First-principles data

LiCu2CrO3 in P4_2/mnm, No. 136 / PBE+U / formation energy: -1.31 eV per atom